Calculated properties

Q: What does CCSD(T)//ωB97X-D3(BJ) give for gaseous Ni(N2) (name: (dinitrogen)nickel) (remark: not checked against measurements; this method's vertical and adiabatic electronic energies are in an impossible order, so at least one is poor)?
A: The vertical electron affinity is 0.42 eV.